Calculated properties

RPBE on rescaled r2SCAN geometries run on Al3Ti (titanium trialuminide) in I4/mmm, free-standing (112) slab, 2.97 nm thick,, TiAl3-type structure, 13-atomic-layer film (remark: functionals differ widely on its moments) finished: maximum atomic magnetic moment = 0.00 μ_B
RPBE//r2SCAN+rVV10 run on BaF2(111) slab, reaction Ba(Me2amd)* + F* + H(Me2amd)(g) → Ba(Me2amd)2* + HF(g) (Me2amd = N,N'-dimethylacetamidinate) at a top Ba atom (originally bonded to 7 F), 1.48 nm² supercell (remark: not checked against measurements) finished: reaction energy ΔE for taking up the ligand = 2.05 eV
r²SCAN run on amorphous GaZnO_x (Ga/Zn = 1/5), Zn atom (bonded to 4 O; 3.53 Å from the defect) at an O vacancy holding one H (charge -1; as H on metal; the missing O was bonded to 4 Zn; nearest metals Zn at 1.9 Å, Zn at 2.0 Å, Zn at 2.1 Å, Zn at 2.2 Å and Zn at 3.4 Å) (remark: such values missed their lab check; a learned potential made the glass; it may ionize in a larger cell; metals trap two of the electrons, and in HSE06 such forms are almost never as stable as charge +1) finished: ⁶⁷Zn quadrupolar coupling constant C_Q = 9.9 MHz, quadrupolar asymmetry parameter ηQ = 0.70
LC-ωPBE-D3(BJ)/SMD//B3LYP-D4 run on the aqueous oxidation of the Si-H bond of SiH2(GeH3)-H (a cluster model of SiGe) by H2O2 with HCl, 3 further explicit waters, etchant at 1 mol/L, its parts already together, one-step oxidation (remark: this method missed its lab check) finished: G_rel of the reactant complex (RC) at 25 °C, with the infinitely separated reactants set to zero = 29.9 kJ/mol, Gibbs energy barrier ΔG‡ from separated reactants, new Si-O and H-O bonds, cleaved Si-H and O-O bonds and H transfer, 25 °C = 164.4 kJ/mol, free energy of the product complex with respect to the isolated reactants at 25 °C = -405.4 kJ/mol
RPBE//rev-vdW-DF2 run on CH3N(CH2)CH2CH2N(CH3)CH3 adsorbed on the AlCl-precovered (4.4 nm⁻²), Al/Co-terminated CoAl(110) surface, supercell area of 0.91 nm² (remark: the same calculation in rev-vdW-DF2 missed its lab check on clean surfaces) finished: formation energy taking CH4(g), NH3(g) and H2(g) as reference states = 8.14 eV, coverage-induced change in adsorption energy from the clean surface (positive if weaker) = 0.32 eV
rev-vdW-DF2 run on saddle point for H migration into the Si/Ti-terminated (0001) surface of Ti5Si3, H areal density 2.1 nm⁻², path endpoints: lowest-energy subsurface sites ≤ 2.15 Å and 2.15–4.3 Å deep finished: H vibrational frequency (lower of two transverse modes, frozen lattice) = 1467 cm⁻¹, higher of the two H vibrational frequencies perpendicular to the path (host atoms fixed) = 1472 cm⁻¹
HSE06 on r2SCAN geometries run on Ge_Ti-doped TiO2 anatase (I41/amd) at 6.25% Ti-site occupancy (1.8×10^21 cm^-3), periodic dopants in the neutral charge state, lattice vectors of the r2SCAN-relaxed undoped host, spin-orbit effects omitted (remark: not checked against measurements) finished: impurity potential seen by electrons 0.12 eV from EC at a crystal momentum transfer of 0.66 Å⁻¹ (rms matrix element × V_cell) = 44 eV Å³
r2SCAN molecular dynamics run on H-covered Si(110) (one H on each first-layer Si) after incorporating 0.8 HF units per nm² of surface, recoil ejection of H from the surface, H recoil perpendicular to and away from the surface, site 1.14 Å below the outermost atom, 1 H–Si surface bond, cell area 1.25 nm², 0 K (remark: this method missed its lab check on differences between elements' cohesive energies) finished: threshold recoil energy Eth = 3.90 eV, threshold recoil energy as a multiple of the removal energy without relaxation = 1.06
r2SCAN+rVV10 run on non-crystalline Si2N2O with surface densities of 1.7 NH2, 3.4 OH and 3.4 NH per nm², after adsorbing 3.4 HCl per nm², removal of one surface atom as H2O(g), 1.18 nm² supercell (remark: not checked against measurements; a rebuilt layer, which a real surface needn't reach; an upper bound; one patch of a glass that a learned potential made; the starting surface has a lower form) finished: E_removal (easiest site found, any ligands from the surface) = 1.43 eV
harmonic transition-state theory on rev-vdW-DF2 run on the reaction (CH3)3CNH2* → (CH3)3CNH* + H* on Mo(110) precovered with 2.3 acac per nm², 1.75 nm² cell, acac: acetylacetonate (remark: this method missed its lab check on clean surfaces' barriers; the layer has a lower arrangement that the search missed; the barrier may be too high, as the path starts above the reactants' lowest state; may be too fast, as any rise to the separated fragments isn't counted) finished: decadic logarithm of the forward rate coefficient in s⁻¹ at 200 °C = 3.4, decadic logarithm of the forward rate coefficient in s⁻¹ at 300 °C = 5.1, decadic logarithm of the forward rate coefficient in s⁻¹ at 400 °C = 6.3
r2SCAN on r2SCAN+rVV10 geometries run on adsorbate-free Al(111), Al atom (in C2H6Al; bonded to 2 C, and to Al of the surface) of the adsorbed product of the step AlMe3 → AlMe2* + Me*, at a coverage of 0.91/nm² (remark: the product may have lower forms) finished: Bader atomic charge q(Al) in the electronic ground state = 1.61 e, q_Bader(Al) with the core hole (hole charge included) = 0.65 e, number of electrons gained by the adsorbate on core-hole formation from Bader analysis, which overestimates the charge transfer = 1.64
r2SCAN+rVV10 run on charge-compensated Ga-doped tetragonal Hf0.25Zr0.75O2 (P42/nmc) with Ga on 6.25% of cation sites and vacancies on 1.56% of O sites, relaxed lattice parameters and positions (zero stress), one Zr23Hf7Ga2O63 SQS, no configurational averaging (remark: not checked against measurements) finished: bulk modulus (Voigt–Reuss–Hill average) = 188 GPa, Hill-averaged shear modulus = 66 GPa
HSE06 run on interstitial hydrogen near the interface between HfO2 and Ge(001), 1.2 Å into the Ge from interface 2, the lower (001) face of Ge against HfO2, bonded to 1 O at charge +1, bonded to 1 O at charge -1 (remark: one site in one model; a metastable level; includes a wider rearrangement of the stack; the H stays a proton, with its electrons on the stack's own atoms; its depth differs with its charge; this method missed its lab check; includes rebonding) finished: vertical transition level relative to the Ge valence band maximum, q = 0 → -1 = 0.76 eV, relaxation energy after the vertical transition from charge 0 to -1 = 0.51 eV, vertical transition level relative to the Ge valence band maximum, q = -1 → 0 = 0.14 eV, relaxation energy after the vertical transition from charge -1 to 0 = 0.11 eV, offset ΔQ of the potential energy minima in the configuration coordinate diagram, 0/-1 = 7.9 amu^½ Å
r²SCAN run on a Ga vacancy near the interface of Al2SiO5 on GaN(0001), 3.5 Å into the GaN from interface 1, the Ga face, (0001), of GaN against Al2SiO5, at a site bonded to 4 N, Fermi level at the VBM of GaN, against α-Ga (remark: one site in one model; includes a wider rearrangement of the stack; not checked against measurements) finished: ΔEf, charge state +1 = 6.20 eV
PBEsol on r2SCAN geometries run on RhAl in Pm-3m, Cd on Al's site (remark: not checked against measurements) finished: Cd impurity formation energy, referenced to bulk Cd and bulk Al = 1.99 eV
binary-encounter-Bethe (BEB) theory on G0W0 levels//ωB97X-D3(BJ) run on gaseous SiEtF, name: ethylfluorosilicon (remark: not checked against measurements) finished: electron energy at the ionization cross section maximum = 75 eV
r²SCAN run on ZnTe (zinc telluride), hydrogen-hydrogen pair (H_i–H_i), charge 0, nearly D2d symmetry, local vibrational mode: the 4th highest of 4, a hindered rotation of H2, far from harmonic, degenerate, in a phonon gap finished: fraction of the mode's kinetic energy on a nearby Zn atom (4th largest contribution among 4 such atoms) = 0.07, angle between ⟨110⟩ and the displacement of one of the two H atoms in the defect = 9 deg
RPBE at r2SCAN's lattice run on sapphire (aluminum oxide), vacancy-carbon pair (V_Al–C_Al), charge +3, C3 symmetry, local vibrational mode: the highest of 2, 2-fold degenerate (remark: its lab check passed, but had no case like this; the ground state's spin is unsure) finished: harmonic wavenumber = 1455 cm⁻¹
r²SCAN run on polar orthorhombic (Pca21) ZrO2, (011) film at -3% biaxial strain, lowest unconstrained path found for polarization reversal in 32 formula units (remark: not checked against measurements; the path passes a structure below both polar states) finished: ΔEsw (switching barrier) = 9.4 meV per formula unit
r2SCAN+rVV10 run on wurtzite ZnO co-doped with Na (16.7% of cation sites) and In (16.7% of cation sites), relaxed lattice parameters and positions (zero stress), one Zn32Na8In8O48 SQS, no configurational averaging finished: mean qB(Zn) = 1.28 e, mean qB(Na) = 0.85 e, mean qB(In) = 1.83 e, mean qB(O) = -1.30 e
rev-vdW-DF2//r2SCAN+rVV10 run on initially bare GaAs(110), after adsorbing 3.0 Br per nm², removal of one surface atom as GaBr(g), 1.35 nm² cell (remark: not checked against measurements; a rebuilt layer, which a real surface needn't reach; an upper bound) finished: E_removal (easiest site found, any ligands from the surface) = 2.25 eV
B3LYP-D4/C-PCM run on second transition state in the aqueous oxidation of the Ge-H bond of GeH(GeH3)(OH)-H (a cluster model of germanium) by H2O2, 3 further explicit waters, etchant at 1 mol/L, multistep oxidation; at this point: H-O forms, Ge-H breaks and O-O breaks finished: Ge–H distance to the leaving group = 1.609 Å, magnitude of the imaginary frequency ν‡ = 706 cm⁻¹
r2SCAN+rVV10//rev-vdW-DF2 run on cyclo[CH2CHCHCHCHCHCHCH]* + * → cyclo[CHCHCHCHCHCHCHCH]* + H* on Al/Cu-terminated CuAl(001) of the η2 phase, Miller indices referred to axes with b < c < a (remark: the same calculation in rev-vdW-DF2 missed its lab check) finished: Ea from the adsorbed reactant = 0.94 eV
rev-vdW-DF2//r2SCAN+rVV10 run on amorphous SiO2 with 4.1 OH per nm², etch step (*O)3SiF + CF4(g) → (*O)2SiF2 + *OCF3 (CF4 breaking the Si-O back bond), at the Si that starts bonded to F at 1.58, O at 1.60, O at 1.61 and O at 1.63 Å, whose 1.63 Å bond breaks, 1.45 nm² cell (remark: not checked against measurements; one patch of a glass that a learned potential made; one site of one small amorphous model; the reference surface relaxed to a lower form; the surface is metastable, as it has a lower form) finished: energy of adsorption before reaction (negative = favourable) = -0.28 eV, energy of the product state with respect to the non-interacting reactants = -1.40 eV